First-principles data

| crystal | space group | theory | result |
|---|---|---|---|
| zeolite Li-ABW (LiAlSiO₄·H₂O) | - | r2SCAN | H–O nearest-neighbor distance 0.97 Å; Si–O nearest-neighbor distance 1.62 Å; Al–O nearest-neighbor distance 1.74 Å; Li–O nearest-neighbor distance 1.92 Å |
| HfTi2Ni2Pd2As4 | Pm | r2SCAN | Ni–As nearest-neighbor distance 2.32 Å; Pd–As nearest-neighbor distance 2.43 Å; Hf–As nearest-neighbor distance 2.58 Å; Ti–As nearest-neighbor distance 2.59 Å |
| Au₂GeBi₂ | P1̄ | r2SCAN | Au–Ge nearest-neighbor distance 2.54 Å; Au–Bi nearest-neighbor distance 2.90 Å |
| iron(III) tantalate | Pbcn | r2SCAN+U | Ta–O nearest-neighbor distance 1.90 Å; Fe–O nearest-neighbor distance 2.02 Å |
| AlZn₂Y₂ | P4/mbm | r2SCAN | minimum Zn–Zn interatomic distance 2.50 Å; Zn–Al nearest-neighbor distance 2.74 Å; Y–Zn nearest-neighbor distance 2.96 Å |
| BiPaMoO6 | P-31c | r2SCAN | Mo–O nearest-neighbor distance 2.03 Å; Pa–O nearest-neighbor distance 2.19 Å; Bi–O nearest-neighbor distance 2.39 Å |
| GaMn₁₂La₂Ge₁₁ | Cm | r2SCAN | Ga–Ge nearest-neighbor distance 2.43 Å; minimum Ge–Ge interatomic distance 2.44 Å; Mn–Ge nearest-neighbor distance 2.56 Å; La–Ge nearest-neighbor distance 2.88 Å |
| AlCoY | Pnma | r2SCAN | Co–Al nearest-neighbor distance 2.53 Å; Y–Co nearest-neighbor distance 2.86 Å |
| PbAgRb₂Br₅ | Cmc2₁ | r2SCAN+rVV10 | Ag–Br nearest-neighbor distance 2.61 Å; Pb–Br nearest-neighbor distance 3.01 Å; Rb–Br nearest-neighbor distance 3.33 Å |
| GaCo₈Fe₄Si₃ | R3̄m | r2SCAN | Fe–Co nearest-neighbor distance 2.37 Å; Co–Si nearest-neighbor distance 2.38 Å; Co–Ga nearest-neighbor distance 2.45 Å |
| Cu₂Sc₅ | C2/c | r2SCAN | Sc–Cu nearest-neighbor distance 2.56 Å |
| La₂Si | Pnma | r2SCAN | La–Si nearest-neighbor distance 3.08 Å |
| PbBiO2I | I4mm | r2SCAN | Bi–O nearest-neighbor distance 2.28 Å; Pb–O nearest-neighbor distance 2.41 Å; Bi–I nearest-neighbor distance 3.60 Å |
| AlGaPd₄Sc₂ | P4/mmm | r2SCAN | Pd–Al nearest-neighbor distance 2.73 Å; Sc–Pd nearest-neighbor distance 2.73 Å; Pd–Ga nearest-neighbor distance 2.76 Å |
| Ba3RhO5 | P4/mbm | r2SCAN | Rh–O nearest-neighbor distance 1.89 Å; Ba–O nearest-neighbor distance 2.65 Å |
| CoAl3O6 | R3 | r2SCAN+U | Al–O nearest-neighbor distance 1.84 Å; Co–O nearest-neighbor distance 1.92 Å |
| UMgNaBr₆ | P3̄1c | r2SCAN+U | Mg–Br nearest-neighbor distance 2.70 Å; U–Br nearest-neighbor distance 2.93 Å; Na–Br nearest-neighbor distance 3.03 Å |
| NpPaK₂N₄ | P2/m | r2SCAN | Np–N nearest-neighbor distance 2.12 Å; Pa–N nearest-neighbor distance 2.17 Å; K–N nearest-neighbor distance 2.95 Å |
| TaCrAgS₄ | Imma | r2SCAN | Ag–S nearest-neighbor distance 2.45 Å; Cr–S nearest-neighbor distance 2.46 Å; Ta–S nearest-neighbor distance 2.46 Å |
| potassium selenate tellurate | C2/c | r2SCAN | H–O nearest-neighbor distance 0.99 Å; Se–O nearest-neighbor distance 1.64 Å; Te–O nearest-neighbor distance 1.92 Å; K–O nearest-neighbor distance 2.78 Å |
| AcGaP₂O₈ | P3̄ | r2SCAN | P–O nearest-neighbor distance 1.53 Å; Ga–O nearest-neighbor distance 1.95 Å; Ac–O nearest-neighbor distance 2.77 Å |
| TiCoPtCu | Pmmm | r2SCAN | Pt–Cu nearest-neighbor distance 2.58 Å; Ti–Co nearest-neighbor distance 2.58 Å |
| AuAgCu₂ | Cm | r2SCAN | minimum Cu–Cu interatomic distance 2.51 Å; Cu–Au nearest-neighbor distance 2.67 Å; Cu–Ag nearest-neighbor distance 2.68 Å |
| GaCa₂GeP | P2₁/m | r2SCAN+rVV10 | Ga–P nearest-neighbor distance 2.27 Å; Ga–Ge nearest-neighbor distance 2.47 Å; Ca–P nearest-neighbor distance 2.79 Å |